{"formula": "gas-phase reaction Pb(NEt2)2 → Pb(NHEt)(NEt2) + C2H4", "xc": "transition-state theory on ωB97M-V//PBE0-D3(BJ)", "remark": "not checked against measurements", "log10 of the high-pressure rate constant in s⁻¹ (200 °C)": -13.6, "log10 of the high-pressure rate constant in s⁻¹ (300 °C)": -8.9, "log10 of the high-pressure rate constant in s⁻¹ (400 °C)": -5.6}
{"formula": "adsorbed Zn(C2H5)Cl on Ir(111)", "xc": "optB88-vdW//rev-vdW-DF2", "remark": "the same calculation in rev-vdW-DF2 missed its lab check on binding energies; a bond is so stretched that an adsorbate may be little more than its pieces; some starts fell apart, so it may be short-lived", "harmonic free energy of adsorption at 10 Pa (200 °C) [eV]": -0.46, "harmonic free energy of adsorption at 10 Pa (300 °C) [eV]": -0.23, "harmonic free energy of adsorption at 10 Pa (400 °C) [eV]": 0.00}
{"formula": "adsorbed CH3C(C)CH2 on Mo(110)", "xc": "rev-vdW-DF2", "shortest bond from adsorbate C to surface Mo [Å]": 2.08, "shortest bond from adsorbate H to surface Mo [Å]": 2.05, "longest C-C bond length within the adsorbate [Å]": 1.50, "longest C-H bond length within the adsorbate [Å]": 1.15}
{"formula": "silicon atom adsorbed on the (111) surface of copper", "case": "2.0 × 10¹⁴ Si atoms/cm², lowest-energy position", "xc": "rev-vdW-DF2", "height of Si above the clean surface's top atoms [Å]": 1.76, "distance from Si to the nearest Cu [Å]": 2.31, "Bader charge of Si [e]": 0.31}
{"formula": "aqueous conversion of [Co(C2F3O2)(H2O)5]⁺ (octahedral, quartet, ligand bound by 1 carboxyl O) to [Co(C2F3O2)(H2O)4]⁺ (octahedral, quartet, ligand bound by 2 carboxyl O)", "case": "balanced by liquid water; ligand, in any protonation state: trifluoroacetate", "xc": "LC-ωPBE-D3(BJ)/SMD//B3LYP-D4 with no outer waters", "remark": "not checked against measurements", "standard Gibbs energy change at 25 °C [kJ/mol]": 5.3}
{"formula": "the reaction cyclo[CH(SiCl2)CHCHCHCH]* → (Cp)* + SiCl2* on Si-terminated CoSi2(111)", "xc": "r2SCAN+rVV10//rev-vdW-DF2", "remark": "not checked against measurements", "reaction energy (each species adsorbed separately) [eV]": -0.01}
{"formula": "bare GaN(10-10) slab", "case": "etch step *GaF + HF(g) → *GaF-F + H (on 1 N) (HF splitting its H-F bond; once the site has reacted with 1 HF), cell area 0.99 nm²", "xc": "r2SCAN+rVV10", "highest occupied level of the slab (before the step, relative to vacuum) [eV]": -6.35, "lowest unoccupied level of the slab (before the step, relative to vacuum) [eV]": -4.37}
{"formula": "180° domain wall on (010) in polar orthorhombic (Pca21) HfO2", "case": "-2% biaxial strain ⊥ polar axis, tetragonal motif kept, polar layers shifted half a cell", "xc": "r2SCAN+rVV10", "remark": "not checked against measurements", "wall energy [mJ/m²]": 455.7, "barrier for the whole wall to move one step (with oxygen staying in its cation tetrahedron) [mJ/m²]": 130.6, "field that removes the barrier for the whole wall to move at 0 K (with oxygen staying in its cation tetrahedron) [MV/cm]": 5.9, "change in polarization across the wall (with oxygen staying in its cation tetrahedron) [μC/cm²]": 120.4, "expansion across the wall [pm]": 9}